crystal  symmetry  system  theory  result
infinite-layer CaCuO2  -  Nb at the Ca position (NbCa), sublattice concentration 1/8  DFT-PBEsol  average DOS within approximately ±0.4 eV of the Fermi level 0.204 states/eV per atom
Ca2 P1 Pd2 Pt6  Cm  Ag at the Pt position (AgPt) (8-fold site), sublattice concentration 1/18  DFT-r2SCAN  lattice parameter a 5.359 Å; b-axis length 17.41 Å; c 4.260 Å; mean dopant–neighbour distance over the 8 closest atoms 2.729 Å; relative change in volume per atom 0.413 %